Computed values

When a 2D sheet of Hf₂Ti₂SnS₁₀ (C2/m) (2 ML) is calculated with PET-MAD-S 1.6+D3(BJ) (machine-learned potential), the cleaving energy is 0.39 J/m^2.